Simulation summary

A (110) slab of CuBO2 (I-42d, tetragonal) (film 15.2 angstroms in thickness) was studied in HISS, where its electron affinity χ equals 2.45 eV. The point defect v(Te)⁰ (site 1 of 3) in Sr6SeTe5 (C2/m, monoclinic) (36-atom supercell, referenced to the pure elements) was studied in DFT (PBEsol) (remark: doubtful), where its formation energy E_f equals 3.98 eV. The (110) surface of Pb2CdSnTe4 (P4mm) (15.8 Å film) was studied in BEEF-vdW, where its electronic DOS in a window of about ±0.2 eV centered on the Fermi energy equals 0.076 states/eV per atom. Within DFT (PBEsol), a (001) slab of Zr2BN (Cmcm, orthorhombic) (film 9.5 angstroms in thickness) is found to have a vacuum work function of 3.26 eV. The point defect Te(Br) (site 1 of 2) in SbBrCl3 (P1, triclinic) (1 out of 6) was studied in DFT (r2SCAN), where its total spin moment ms of the cell equals 1 μ_B and its largest on-site spin moment equals 0.378 μ_B. Within MS-B86bl, the point defect O(C) in Ge2Si5C (Amm2, orthorhombic) (1 out of 4) is found to have an electronic DOS in a window of about ±0.4 eV centered on the Fermi energy of 0.149 states/eV per atom. A neutral Mo-on-Ru antisite in Mo3Ru (Pm-3n) (32-atom cell) was studied in HSEsol, where its electronic DOS in a window of about ±0.4 eV centered on the Fermi energy equals 0.808 states/eV per atom. A neutral Ta-on-W antisite in Ta2WTiC4 (Cmmm) (32-atom cell) was studied in optPBE-vdW, where its electronic DOS in a window of about ±0.4 eV centered on the Fermi energy equals 0.331 states/eV per atom.